Simulation summary

formula; functional; relative energy (starting structure = 0) [eV]
Si: silicon with 2 B, 1 F and 1 H added, and 1 Si removed, in charge state −1, structure 9a4e2a; PBEsol; -0.15
HfO2: polar orthorhombic HfO2 with 2 Si and 2 H added, and 2 Hf removed, structure 39e713; PBEsol; -2.61
SiC: 4H-SiC with 1 N added, and 1 C and 1 Si removed, in charge state −1, structure 611c99; PBEsol; -0.30